Task: estimate the LAK on r²SCAN geometries result for an In atom (neighbours O at 2.11, 2.19, 2.19, 2.26, 2.29 and 2.35 Å; nearest metal Ga at 3.12 Å; 4.2 Å from the defect) at an O vacancy holding one H (charge 0; as H on metal; the missing O was bonded to 1 In and 2 Ga; nearest metals In at 1.7 Å, Ga at 1.8 Å, In at 2.7 Å, Ga at 2.8 Å and Ga at 3.3 Å) in amorphous In-Ga-Zn oxide (In:Ga:Zn = 1:2:1) (remark: not checked against measurements; a learned potential made the glass; it may ionize in a larger cell; the isotropic part lacks core polarization; this form is never the stable one in HSE06).
Answer: a$_{iso}$(¹¹⁵In) 133 MHz, principal hyperfine parameter A$_{ii}$ of ¹¹⁵In (smallest in magnitude) 130 MHz, ¹¹⁵In HFCC (intermediate-magnitude principal component) 130 MHz and principal ¹¹⁵In hyperfine coupling constant of greatest magnitude 138 MHz

Q: What does HSE06 on r²SCAN geometries give for an In atom (neighbours O at 2.09, 2.17, 2.19, 2.20, 2.33 and 2.60 Å; nearest metal Ga at 3.13 Å; 4.62 Å from the defect) at an O vacancy (charge +1; the missing O was bonded to 1 In, 1 Ga and 2 Zn; nearest metals Ga at 1.8 Å, Zn at 2.1 Å, Zn at 2.1 Å, In at 2.7 Å and In at 3.2 Å) in amorphous InGaZnO$_{4}$ (a-InGaZnO$_{4}$) (remark: not checked against measurements; a learned potential made the glass; this method's Ga and In couplings were 30 to 70% too small in two measured radicals; the isotropic part lacks core polarization; this form is never the stable one in HSE06)?
A: The a$_{iso}$(¹¹⁵In) is 39.8 MHz, the principal hyperfine parameter A$_{ii}$ of ¹¹⁵In (smallest in magnitude) is 38.4 MHz, the ¹¹⁵In HFCC (intermediate-magnitude principal component) is 38.6 MHz and the principal ¹¹⁵In hyperfine coupling constant of greatest magnitude is 42.5 MHz.

Q: What does r2SCAN meta-GGA give for an In atom (neighbours O at 2.08, 2.10, 2.12 and 2.14 Å; nearest metal Ga at 2.99 Å; 1.84 Å from the defect) at an O vacancy holding one H (charge 0; as H on metal; the missing O was bonded to 3 In and 1 Zn; nearest metals Ga at 1.7 Å, In at 1.8 Å, In at 2.3 Å, Zn at 2.9 Å and In at 3.6 Å) in amorphous 2:1:1 indium-gallium-zinc oxide (remark: not checked against measurements; a learned potential made the glass; this method's Ga and In couplings were 30 to 70% too small in two measured radicals; the isotropic part lacks core polarization; this form is never the stable one in HSE06)?
A: The a$_{iso}$(¹¹⁵In) is 529 MHz, the principal hyperfine parameter A$_{ii}$ of ¹¹⁵In (smallest in magnitude) is 504 MHz, the ¹¹⁵In HFCC (intermediate-magnitude principal component) is 506 MHz and the principal ¹¹⁵In hyperfine coupling constant of greatest magnitude is 577 MHz.

Task: estimate the r2SCAN meta-GGA result for an In atom (neighbours O at 2.06, 2.09, 2.09, 2.11 and 2.17 Å; nearest metal Ga at 2.99 Å; 3.77 Å from the defect) at interstitial H (charge 0; as H on metal; nearest metals Zn at 1.7 Å, Zn at 1.8 Å, In at 2.9 Å, In at 3.3 Å and In at 3.5 Å) in amorphous 2:1:2 indium-gallium-zinc oxide (remark: a learned potential made the glass; the structure isn't a minimum in HSE06; this method's Ga and In couplings were 30 to 70% too small in two measured radicals; the isotropic part lacks core polarization; this form is never the stable one in HSE06).
Answer: a$_{iso}$(¹¹⁵In) -76.2 MHz, principal hyperfine parameter A$_{ii}$ of ¹¹⁵In (smallest in magnitude) -72.3 MHz, ¹¹⁵In HFCC (intermediate-magnitude principal component) -76.7 MHz and principal ¹¹⁵In hyperfine coupling constant of greatest magnitude -79.7 MHz

Q: What does HSE06 on r²SCAN geometries give for an In atom (neighbours O at 2.04, 2.04, 2.05 and 2.06 Å; H at 2.10 Å; nearest metal Zn at 3.10 Å; 2.1 Å from the defect) at interstitial H (charge 0; as H on metal; nearest metals Zn at 1.7 Å, In at 2.1 Å, In at 3.0 Å, In at 3.1 Å and In at 3.2 Å) in a-In-Zn-O (cation ratio In:Zn = 5:1) (remark: a learned potential made the glass; the structure isn't a minimum in HSE06; this method's Ga and In couplings were 30 to 70% too small in two measured radicals; the isotropic part lacks core polarization; this form is never the stable one in HSE06)?
A: The a$_{iso}$(¹¹⁵In) is -242 MHz, the principal hyperfine parameter A$_{ii}$ of ¹¹⁵In (smallest in magnitude) is -226 MHz, the ¹¹⁵In HFCC (intermediate-magnitude principal component) is -247 MHz and the principal ¹¹⁵In hyperfine coupling constant of greatest magnitude is -252 MHz.

Q: What does LAK on r²SCAN geometries give for an In atom (neighbours O at 2.06, 2.12 and 2.12 Å; nearest metal In at 3.26 Å; 3.37 Å from the defect) with the most spin in its sphere at an O vacancy holding one H (charge 0; as H on metal; the missing O was bonded to 2 In and 1 Ga; nearest metals Ga at 1.9 Å, In at 2.2 Å, In at 2.3 Å, In at 3.4 Å and In at 3.5 Å) in amorphous In-Ga oxide (In:Ga = 2:1) (remark: not checked against measurements; a learned potential made the glass; the isotropic part lacks core polarization; this form is never the stable one in HSE06)?
A: The a$_{iso}$(¹¹⁵In) is 5660 MHz, the principal hyperfine parameter A$_{ii}$ of ¹¹⁵In (smallest in magnitude) is 5553 MHz, the ¹¹⁵In HFCC (intermediate-magnitude principal component) is 5558 MHz and the principal ¹¹⁵In hyperfine coupling constant of greatest magnitude is 5868 MHz.

Q: What does LAK on r²SCAN geometries give for an In atom (neighbours O at 2.10, 2.11, 2.18, 2.19 and 2.26 Å; nearest metal Ga at 3.17 Å; 5.65 Å from the defect) at an O vacancy (charge +1; the missing O was bonded to 1 In and 3 Zn; nearest metals In at 2.0 Å, Zn at 2.4 Å, Zn at 2.5 Å, Zn at 2.7 Å and Zn at 3.7 Å) in amorphous 5:1:6 indium-gallium-zinc oxide (remark: not checked against measurements; a learned potential made the glass; the isotropic part lacks core polarization; this form is never the stable one in HSE06)?
A: The a$_{iso}$(¹¹⁵In) is 93.0 MHz, the principal hyperfine parameter A$_{ii}$ of ¹¹⁵In (smallest in magnitude) is 89.0 MHz, the ¹¹⁵In HFCC (intermediate-magnitude principal component) is 90.0 MHz and the principal ¹¹⁵In hyperfine coupling constant of greatest magnitude is 99.0 MHz.

Task: estimate the LAK on r²SCAN geometries result for an In atom (neighbours O at 2.08, 2.08, 2.12, 2.14 and 2.18 Å; nearest metal Zn at 3.09 Å; 4.63 Å from the defect) at an O vacancy (charge +1; the missing O was bonded to 3 In; nearest metals In at 2.0 Å, In at 2.1 Å, In at 2.9 Å, In at 3.2 Å and In at 3.7 Å) in amorphous In-Zn oxide (In:Zn = 2:1) (remark: not checked against measurements; a learned potential made the glass; it may ionize in a larger cell; the isotropic part lacks core polarization; this form is never the stable one in HSE06).
Answer: a$_{iso}$(¹¹⁵In) 103 MHz, principal hyperfine parameter A$_{ii}$ of ¹¹⁵In (smallest in magnitude) 101 MHz, ¹¹⁵In HFCC (intermediate-magnitude principal component) 101 MHz and principal ¹¹⁵In hyperfine coupling constant of greatest magnitude 106 MHz

Task: estimate the LAK on r²SCAN geometries result for an In atom (neighbours O at 2.11, 2.13, 2.14, 2.19 and 2.27 Å; nearest metal In at 3.12 Å; 5.43 Å from the defect) at an O vacancy holding one H (charge 0; as H on metal; the missing O was bonded to 4 In; nearest metals In at 1.9 Å, In at 2.3 Å, Zn at 2.6 Å, In at 2.8 Å and In at 2.9 Å) in amorphous 10:1:1 indium-gallium-zinc oxide (remark: not checked against measurements; a learned potential made the glass; it may ionize in a larger cell; the isotropic part lacks core polarization; this form is never the stable one in HSE06).
Answer: a$_{iso}$(¹¹⁵In) 57.5 MHz, principal hyperfine parameter A$_{ii}$ of ¹¹⁵In (smallest in magnitude) 56.8 MHz, ¹¹⁵In HFCC (intermediate-magnitude principal component) 57.8 MHz and principal ¹¹⁵In hyperfine coupling constant of greatest magnitude 57.9 MHz

Q: What does LAK on r²SCAN geometries give for an In atom (neighbours O at 2.02, 2.05, 2.17, 2.28 and 2.49 Å; nearest metal Ga at 3.18 Å; 1.97 Å from the defect) at an O vacancy (charge +1; the missing O was bonded to 3 In; nearest metals In at 2.0 Å, In at 2.1 Å, In at 2.5 Å, Ga at 3.4 Å and In at 3.4 Å) in a-In-Ga-O (cation ratio In:Ga = 1:1) (remark: not checked against measurements; a learned potential made the glass; the isotropic part lacks core polarization; this form is never the stable one in HSE06)?
A: The a$_{iso}$(¹¹⁵In) is 446 MHz, the principal hyperfine parameter A$_{ii}$ of ¹¹⁵In (smallest in magnitude) is 409 MHz, the ¹¹⁵In HFCC (intermediate-magnitude principal component) is 417 MHz and the principal ¹¹⁵In hyperfine coupling constant of greatest magnitude is 511 MHz.

Q: What does r2SCAN meta-GGA give for an In atom (neighbours O at 2.06, 2.08, 2.08 and 2.17 Å; nearest metal Ga at 3.15 Å; 2.14 Å from the defect) with the most spin in its sphere at an O vacancy (charge +1; the missing O was bonded to 3 In; nearest metals In at 2.1 Å, In at 2.3 Å, In at 2.4 Å, In at 2.8 Å and Ga at 3.7 Å) in a-In-Ga-O (cation ratio In:Ga = 3:1) (remark: not checked against measurements; a learned potential made the glass; it may ionize in a larger cell; this method's Ga and In couplings were 30 to 70% too small in two measured radicals; the isotropic part lacks core polarization; this form is never the stable one in HSE06)?
A: The a$_{iso}$(¹¹⁵In) is 1236 MHz, the principal hyperfine parameter A$_{ii}$ of ¹¹⁵In (smallest in magnitude) is 1195 MHz, the ¹¹⁵In HFCC (intermediate-magnitude principal component) is 1198 MHz and the principal ¹¹⁵In hyperfine coupling constant of greatest magnitude is 1314 MHz.

Task: estimate the r2SCAN meta-GGA result for an In atom (neighbours O at 2.09, 2.10, 2.16, 2.17 and 2.18 Å; nearest metal Zn at 2.94 Å; 3.63 Å from the defect) at interstitial H (charge 0; as H on metal; nearest metals Zn at 1.7 Å, In at 2.5 Å, In at 2.7 Å, Zn at 2.9 Å and In at 3.1 Å) in amorphous 4:1:1 indium-gallium-zinc oxide (remark: a learned potential made the glass; the structure isn't a minimum in HSE06; this method's Ga and In couplings were 30 to 70% too small in two measured radicals; the isotropic part lacks core polarization; this form is never the stable one in HSE06).
Answer: a$_{iso}$(¹¹⁵In) -34.8 MHz, principal hyperfine parameter A$_{ii}$ of ¹¹⁵In (smallest in magnitude) -33.9 MHz, ¹¹⁵In HFCC (intermediate-magnitude principal component) -34.8 MHz and principal ¹¹⁵In hyperfine coupling constant of greatest magnitude -35.5 MHz

Q: What does HSE06 on r²SCAN geometries give for an In atom (neighbours O at 2.10, 2.14, 2.16, 2.31, 2.37 and 2.38 Å; nearest metal In at 3.34 Å; 4.77 Å from the defect) at an O vacancy (charge +1; the missing O was bonded to 3 In and 1 Ga; nearest metals Ga at 1.7 Å, In at 2.2 Å, In at 2.5 Å, In at 2.9 Å and In at 3.4 Å) in amorphous 3:1:1 indium-gallium-zinc oxide (remark: not checked against measurements; a learned potential made the glass; this method's Ga and In couplings were 30 to 70% too small in two measured radicals; the isotropic part lacks core polarization; this form is never the stable one in HSE06)?
A: The a$_{iso}$(¹¹⁵In) is 56.0 MHz, the principal hyperfine parameter A$_{ii}$ of ¹¹⁵In (smallest in magnitude) is 54.2 MHz, the ¹¹⁵In HFCC (intermediate-magnitude principal component) is 54.4 MHz and the principal ¹¹⁵In hyperfine coupling constant of greatest magnitude is 59.5 MHz.

Q: What does r2SCAN meta-GGA give for an In atom (neighbours O at 2.12, 2.12, 2.21 and 2.24 Å; nearest metal In at 3.13 Å; 2.05 Å from the defect) at an O vacancy (charge +1; the missing O was bonded to 3 In; nearest metals In at 1.9 Å, In at 2.1 Å, In at 2.7 Å, Zn at 3.0 Å and Zn at 3.3 Å) in a-In-Zn-O (cation ratio In:Zn = 1:1) (remark: not checked against measurements; a learned potential made the glass; this method's Ga and In couplings were 30 to 70% too small in two measured radicals; the isotropic part lacks core polarization; this form is never the stable one in HSE06)?
A: The a$_{iso}$(¹¹⁵In) is 1211 MHz, the principal hyperfine parameter A$_{ii}$ of ¹¹⁵In (smallest in magnitude) is 1151 MHz, the ¹¹⁵In HFCC (intermediate-magnitude principal component) is 1154 MHz and the principal ¹¹⁵In hyperfine coupling constant of greatest magnitude is 1329 MHz.

Q: What does r2SCAN meta-GGA give for an In atom (neighbours O at 2.10, 2.10, 2.10, 2.13 and 2.24 Å; nearest metal Zn at 3.10 Å; 4.71 Å from the defect) at an O vacancy (charge +1; the missing O was bonded to 2 In and 1 Ga; nearest metals Ga at 1.7 Å, In at 2.1 Å, In at 2.4 Å, Ga at 3.4 Å and Zn at 3.5 Å) in amorphous In-Ga-Zn oxide (In:Ga:Zn = 3:1:2) (remark: not checked against measurements; a learned potential made the glass; this method's Ga and In couplings were 30 to 70% too small in two measured radicals; the isotropic part lacks core polarization; this form is never the stable one in HSE06)?
A: The a$_{iso}$(¹¹⁵In) is 119 MHz, the principal hyperfine parameter A$_{ii}$ of ¹¹⁵In (smallest in magnitude) is 114 MHz, the ¹¹⁵In HFCC (intermediate-magnitude principal component) is 114 MHz and the principal ¹¹⁵In hyperfine coupling constant of greatest magnitude is 128 MHz.

Task: estimate the LAK on r²SCAN geometries result for an In atom (neighbours O at 2.08, 2.09, 2.11, 2.24 and 2.28 Å; nearest metal Zn at 3.07 Å; 4.08 Å from the defect) at interstitial H (charge 0; as H on metal; nearest metals Zn at 1.6 Å, Zn at 2.1 Å, Zn at 2.8 Å, Zn at 3.2 Å and In at 3.3 Å) in amorphous 1:1:2 indium-gallium-zinc oxide (remark: a learned potential made the glass; the structure isn't a minimum in HSE06; the isotropic part lacks core polarization; this form is never the stable one in HSE06).
Answer: a$_{iso}$(¹¹⁵In) -25.2 MHz, principal hyperfine parameter A$_{ii}$ of ¹¹⁵In (smallest in magnitude) -23.2 MHz, ¹¹⁵In HFCC (intermediate-magnitude principal component) -25.9 MHz and principal ¹¹⁵In hyperfine coupling constant of greatest magnitude -26.6 MHz

Q: What does HSE06 on r²SCAN geometries give for an In atom (neighbours O at 2.08, 2.10, 2.12, 2.16 and 2.36 Å; H at 2.41 Å; nearest metal Ga at 3.06 Å; 2.41 Å from the defect) at interstitial H (charge 0; as H on metal; nearest metals Zn at 1.8 Å, Zn at 2.0 Å, In at 2.4 Å, Zn at 2.6 Å and In at 3.0 Å) in amorphous In-Ga-Zn oxide (In:Ga:Zn = 1:1:4) (remark: a learned potential made the glass; the structure isn't a minimum in HSE06; this method's Ga and In couplings were 30 to 70% too small in two measured radicals; the isotropic part lacks core polarization; this form is never the stable one in HSE06)?
A: The a$_{iso}$(¹¹⁵In) is -105 MHz, the principal hyperfine parameter A$_{ii}$ of ¹¹⁵In (smallest in magnitude) is -100 MHz, the ¹¹⁵In HFCC (intermediate-magnitude principal component) is -107 MHz and the principal ¹¹⁵In hyperfine coupling constant of greatest magnitude is -108 MHz.

Task: estimate the HSE06 on r²SCAN geometries result for an In atom (neighbours O at 2.11, 2.13, 2.14 and 2.22 Å; nearest metal Ga at 3.14 Å; 1.69 Å from the defect) with the most spin in its sphere at an O vacancy holding one H (charge 0; as H on metal; the missing O was bonded to 1 In, 1 Ga and 2 Zn; nearest metals In at 1.7 Å, In at 2.2 Å, In at 2.3 Å, Zn at 2.9 Å and Ga at 3.4 Å) in amorphous 4:2:3 indium-gallium-zinc oxide (remark: not checked against measurements; a learned potential made the glass; this method's Ga and In couplings were 30 to 70% too small in two measured radicals; the isotropic part lacks core polarization; this form is never the stable one in HSE06).
Answer: a$_{iso}$(¹¹⁵In) 2384 MHz, principal hyperfine parameter A$_{ii}$ of ¹¹⁵In (smallest in magnitude) 2297 MHz, ¹¹⁵In HFCC (intermediate-magnitude principal component) 2299 MHz and principal ¹¹⁵In hyperfine coupling constant of greatest magnitude 2558 MHz

Task: estimate the r2SCAN meta-GGA result for an In atom (neighbours O at 2.03, 2.04, 2.20, 2.22 and 2.30 Å; H at 2.19 Å; nearest metal Ga at 3.07 Å; 2.19 Å from the defect) at an O vacancy holding two H (charge +1; as two H on metals; the missing O was bonded to 1 In and 2 Ga; nearest metals Ga at 1.8 Å, In at 2.4 Å, In at 3.1 Å, Ga at 3.3 Å and Ga at 3.4 Å) in amorphous In-Ga oxide (In:Ga = 1:2) (remark: a learned potential made the glass; this method's Ga and In couplings were 30 to 70% too small in two measured radicals; the isotropic part lacks core polarization; this form is never the stable one in HSE06).
Answer: a$_{iso}$(¹¹⁵In) -93.0 MHz, principal hyperfine parameter A$_{ii}$ of ¹¹⁵In (smallest in magnitude) -79.0 MHz, ¹¹⁵In HFCC (intermediate-magnitude principal component) -95.0 MHz and principal ¹¹⁵In hyperfine coupling constant of greatest magnitude -104 MHz

Task: estimate the r2SCAN meta-GGA result for an In atom (neighbours O at 2.15, 2.16, 2.22 and 2.23 Å; nearest metal Zn at 2.93 Å; 1.97 Å from the defect) with the most spin in its sphere at an O vacancy (charge +1; the missing O was bonded to 3 In; nearest metals In at 2.0 Å, In at 2.0 Å, In at 2.2 Å, Zn at 3.2 Å and Zn at 3.2 Å) in a-In-Zn-O (cation ratio In:Zn = 1:5) (remark: not checked against measurements; a learned potential made the glass; it may ionize in a larger cell; this method's Ga and In couplings were 30 to 70% too small in two measured radicals; the isotropic part lacks core polarization; this form is never the stable one in HSE06).
Answer: a$_{iso}$(¹¹⁵In) 2264 MHz, principal hyperfine parameter A$_{ii}$ of ¹¹⁵In (smallest in magnitude) 2206 MHz, ¹¹⁵In HFCC (intermediate-magnitude principal component) 2209 MHz and principal ¹¹⁵In hyperfine coupling constant of greatest magnitude 2378 MHz

Task: estimate the HSE06 on r²SCAN geometries result for an In atom (neighbours O at 2.06, 2.11, 2.14, 2.19, 2.23 and 2.49 Å; nearest metal Ga at 3.07 Å; 3.96 Å from the defect) at an O vacancy (charge +1; the missing O was bonded to 2 Ga; nearest metals Ga at 1.9 Å, Ga at 2.4 Å, Zn at 2.7 Å, Ga at 2.9 Å and Zn at 3.0 Å) in amorphous 1:4:1 indium-gallium-zinc oxide (remark: not checked against measurements; a learned potential made the glass; this method's Ga and In couplings were 30 to 70% too small in two measured radicals; the isotropic part lacks core polarization; this form is never the stable one in HSE06).
Answer: a$_{iso}$(¹¹⁵In) 80.9 MHz, principal hyperfine parameter A$_{ii}$ of ¹¹⁵In (smallest in magnitude) 79.7 MHz, ¹¹⁵In HFCC (intermediate-magnitude principal component) 79.8 MHz and principal ¹¹⁵In hyperfine coupling constant of greatest magnitude 83.3 MHz

Q: What does LAK on r²SCAN geometries give for an In atom (neighbours O at 2.11, 2.15, 2.15, 2.19 and 2.25 Å; H at 2.17 Å; nearest metal Ga at 2.99 Å; 2.17 Å from the defect) at interstitial H (charge 0; as H on metal; nearest metals Zn at 1.9 Å, In at 2.2 Å, Ga at 2.2 Å, Ga at 3.1 Å and Ga at 3.3 Å) in amorphous 1:3:2 indium-gallium-zinc oxide (remark: a learned potential made the glass; the structure isn't a minimum in HSE06; the isotropic part lacks core polarization; this form is never the stable one in HSE06)?
A: The a$_{iso}$(¹¹⁵In) is -194 MHz, the principal hyperfine parameter A$_{ii}$ of ¹¹⁵In (smallest in magnitude) is -188 MHz, the ¹¹⁵In HFCC (intermediate-magnitude principal component) is -193 MHz and the principal ¹¹⁵In hyperfine coupling constant of greatest magnitude is -200 MHz.

Task: estimate the r2SCAN meta-GGA result for an In atom (neighbours O at 2.05, 2.14, 2.20, 2.21 and 2.32 Å; nearest metal Zn at 3.02 Å; 2.32 Å from the defect) at an O vacancy (charge +1; the missing O was bonded to 1 In, 1 Ga and 1 Zn; nearest metals Ga at 2.0 Å, Zn at 2.2 Å, In at 2.3 Å, In at 2.9 Å and Zn at 3.2 Å) in amorphous In-Ga-Zn oxide (In:Ga:Zn = 2:1:3) (remark: not checked against measurements; a learned potential made the glass; this method's Ga and In couplings were 30 to 70% too small in two measured radicals; the isotropic part lacks core polarization; this form is never the stable one in HSE06).
Answer: a$_{iso}$(¹¹⁵In) 185 MHz, principal hyperfine parameter A$_{ii}$ of ¹¹⁵In (smallest in magnitude) 178 MHz, ¹¹⁵In HFCC (intermediate-magnitude principal component) 178 MHz and principal ¹¹⁵In hyperfine coupling constant of greatest magnitude 199 MHz

Task: estimate the LAK on r²SCAN geometries result for an In atom (neighbours O at 2.10, 2.11, 2.13, 2.19, 2.25 and 2.29 Å; nearest metal Ga at 3.07 Å; 4.93 Å from the defect) at an O vacancy (charge +1; the missing O was bonded to 1 In, 1 Ga and 1 Zn; nearest metals Ga at 1.9 Å, Zn at 2.5 Å, In at 2.6 Å, In at 3.1 Å and Ga at 3.4 Å) in amorphous 3:2:1 indium-gallium-zinc oxide (remark: not checked against measurements; a learned potential made the glass; it may ionize in a larger cell; the isotropic part lacks core polarization; this form is never the stable one in HSE06).
Answer: a$_{iso}$(¹¹⁵In) 64.8 MHz, principal hyperfine parameter A$_{ii}$ of ¹¹⁵In (smallest in magnitude) 62.9 MHz, ¹¹⁵In HFCC (intermediate-magnitude principal component) 63.1 MHz and principal ¹¹⁵In hyperfine coupling constant of greatest magnitude 68.2 MHz